Relaxed structures from a DFT study of gaseous Hf(CF3)(NMe2)3; name: tris(dimethylamido)(trifluoromethyl)hafnium

They can include metastable forms and fragments. An ion may have rearranged or come apart. Learned potentials proposed many of the starting structures.

The neutral form of Hf(CF3)(NMe2)3 (7 C, 3 F, 18 H, 1 Hf and 3 N atoms, singlet), relaxed in ωB97X-D3(BJ):
32
pbc="F F F"
Hf 0.105 0.112 0.176
F 1.277 2.578 1.761
C 1.17 1.218 1.941
F 2.459 0.79 2.165
F 0.535 1.072 3.152
C -0.499 -2.978 0.85
N 0.358 -1.858 0.532
C 1.771 -2.201 0.473
H -1.552 -2.659 0.88
H -0.247 -3.418 1.834
H -0.414 -3.784 0.095
H 1.989 -2.942 -0.32
H 2.383 -1.303 0.257
H 2.14 -2.604 1.435
C 1.874 0.123 -2.515
N 1.039 0.73 -1.504
C 0.817 2.154 -1.707
H 2.877 0.589 -2.551
H 2.006 -0.951 -2.308
H 1.427 0.218 -3.524
H 1.764 2.725 -1.704
H 0.197 2.574 -0.89
H 0.288 2.364 -2.657
C -2.449 0.202 1.478
N -1.833 0.677 0.248
C -2.729 1.436 -0.594
H -1.713 -0.348 2.098
H -3.292 -0.489 1.284
H -2.821 1.036 2.103
H -2.209 1.766 -1.506
H -3.113 2.336 -0.076
H -3.604 0.834 -0.906

The cation of Hf(CF3)(NMe2)3 (7 C, 3 F, 18 H, 1 Hf and 3 N atoms, charge +1, doublet), relaxed in ωB97X-D3(BJ):
32
pbc="F F F"
Hf 0.256 0.114 1.081
F 2.985 1.99 0.683
C 2.168 0.982 0.293
F 2.926 0.119 -0.452
F -0.389 0.885 2.699
C 0.265 -2.808 2.267
N 0.462 -1.851 1.187
C 0.946 -2.434 -0.059
H -0.097 -2.294 3.17
H 1.211 -3.317 2.515
H -0.475 -3.576 1.983
H 0.232 -3.172 -0.466
H 1.089 -1.647 -0.827
H 1.927 -2.919 0.072
C 1.274 1.471 -2.037
N 1.068 1.47 -0.579
C 0.547 2.762 -0.087
H 2.048 2.202 -2.317
H 1.59 0.477 -2.375
H 0.329 1.741 -2.529
H 1.248 3.583 -0.298
H 0.414 2.74 1.011
H -0.421 2.966 -0.563
C -2.898 0.477 0.544
N -1.657 0.119 -0.104
C -1.795 -0.35 -1.459
H -2.725 0.787 1.583
H -3.594 -0.381 0.522
H -3.383 1.3 -0.011
H -0.816 -0.55 -1.912
H -2.341 0.392 -2.069
H -2.395 -1.279 -1.467

The anion of Hf(CF3)(NMe2)3 (7 C, 3 F, 18 H, 1 Hf and 3 N atoms, charge -1, doublet), relaxed in ωB97X-D3(BJ):
32
pbc="F F F"
Hf 0.176 0.176 0.488
F 0.273 3.316 1.368
C 0.541 2.085 1.974
F 1.805 2.287 2.521
F -0.286 2.111 3.093
C -0.738 -2.84 0.039
N 0.317 -1.864 -0.06
C 1.575 -2.488 -0.393
H -1.701 -2.348 0.251
H -0.559 -3.591 0.843
H -0.863 -3.418 -0.906
H 1.524 -3.038 -1.361
H 2.369 -1.728 -0.489
H 1.909 -3.224 0.374
C 2.625 1.777 -0.749
N 1.46 0.953 -0.963
C 1.274 0.639 -2.358
H 2.541 2.763 -1.259
H 2.776 1.978 0.322
H 3.553 1.297 -1.135
H 1.116 1.548 -2.982
H 0.396 -0.016 -2.492
H 2.15 0.103 -2.79
C -2.374 -0.006 1.83
N -1.879 0.381 0.53
C -2.905 0.789 -0.383
H -1.53 -0.321 2.482
H -3.08 -0.865 1.783
H -2.879 0.824 2.366
H -2.461 1.067 -1.354
H -3.477 1.67 -0.015
H -3.648 -0.018 -0.575

The neutral form of Hf(CF3)(NMe2)2 (5 C, 3 F, 12 H, 1 Hf and 2 N atoms, doublet), relaxed in ωB97X-D3(BJ):
23
pbc="F F F"
Hf 0.548 0.12 -0.102
F 3.8 -0.287 0.141
C 2.787 0.113 -0.651
F 2.529 1.502 -0.222
F 3.303 0.248 -1.888
C 1.039 -1.027 2.516
N -0.043 -0.454 1.733
C -1.309 -0.41 2.429
H 1.982 -1.035 1.933
H 0.836 -2.075 2.804
H 1.235 -0.446 3.438
H -1.246 0.194 3.354
H -2.085 0.042 1.79
H -1.656 -1.422 2.711
C -0.281 0.431 -2.864
N -0.841 0.429 -1.523
C -2.269 0.652 -1.485
H -0.437 1.399 -3.376
H -0.711 -0.369 -3.496
H 0.813 0.254 -2.831
H -2.632 0.65 -0.444
H -2.542 1.627 -1.932
H -2.821 -0.135 -2.033

The cation of Hf(CF3)(NMe2)2 (5 C, 3 F, 12 H, 1 Hf and 2 N atoms, charge +1, singlet), relaxed in ωB97X-D3(BJ):
23
pbc="F F F"
Hf 0.806 0.607 0.562
F -0.059 -1.319 -1.656
C 0.574 -0.13 -1.503
F 2.31 1.721 0.824
F 1.244 0.131 -2.637
C 1.502 -1.525 2.806
N 0.665 -0.915 1.779
C -0.61 -1.588 1.534
H 2.434 -0.953 2.923
H 1.759 -2.56 2.527
H 0.977 -1.543 3.776
H -1.225 -1.63 2.448
H -1.203 -1.03 0.775
H -0.47 -2.605 1.135
C -0.021 2.262 -1.698
N -0.482 0.93 -1.224
C -1.867 0.637 -1.65
H -0.682 3.037 -1.286
H -0.029 2.31 -2.796
H 1.018 2.456 -1.375
H -2.194 -0.327 -1.243
H -2.525 1.433 -1.276
H -1.924 0.599 -2.748

The anion of Hf(CF3)(NMe2)2 (5 C, 3 F, 12 H, 1 Hf and 2 N atoms, charge -1, singlet), relaxed in ωB97X-D3(BJ):
23
pbc="F F F"
Hf 0.81 -0.566 -0.394
F 3.949 0.038 -1.07
C 3.099 0.017 0.022
F 3.733 -0.847 0.91
F 3.281 1.26 0.603
C -1.108 0.886 1.666
N 0.025 0.041 1.402
C 0.693 -0.422 2.597
H -1.567 1.21 0.717
H -0.828 1.802 2.23
H -1.889 0.366 2.265
H 0.012 -0.984 3.271
H 1.52 -1.107 2.335
H 1.131 0.414 3.182
C -0.908 0.58 -2.915
N -0.691 -0.248 -1.763
C -1.848 -1.049 -1.416
H -1.756 1.287 -2.769
H -1.138 -0.016 -3.826
H -0.008 1.18 -3.124
H -1.627 -1.681 -0.532
H -2.73 -0.418 -1.164
H -2.151 -1.744 -2.226
